Simulation summary

DFT (r2SCAN) gives intermetallic MnIrCoSn in No. 216 (under uniaxial strain of -1% in the [110] direction) a DOS near EF (about ±0.2 eV) of 0.271 states/eV per atom, an average vF of 6.511 10⁵ m/s, a near-EF spin polarization of 59.87 % and a largest atomic spin magnetic moment of 3.647 Bohr magnetons.
DFT-PBEsol predicts that intermetallic Ag2Cu4Pt in No. 44 (under uniaxial strain of +1.2% in the [100] direction) has a DOS near EF (about ±0.2 eV) of 0.320 states/eV per atom, a ΔE vs. the undeformed cell of 0.635 meV per atom and a stress along the uniaxial loading direction (positive for tension) of 1.323 GPa.
PBEsol+SOC gives intermetallic TiAu2Al in No. 123 a DOS near EF (about ±0.2 eV) of 0.631 states/eV per atom, a largest atomic spin magnetic moment of 0.701 Bohr magnetons and a maximum absolute site-resolved orbital moment m_orb of 0.016 Bohr magnetons.
DFT-PBEsol gives C2 Li1 O6 V1 in No. 148 a DOS near EF (about ±0.2 eV) of 0.524 states/eV per atom, a near-EF spin polarization of 100 %, a VRH shear modulus G of 43.44 GPa, a modulus of elasticity (Hill average) of 109.5 GPa, a single-crystal elastic constant C11 of 190.4 GPa and a single-crystal elastic constant C12 of 50.36 GPa.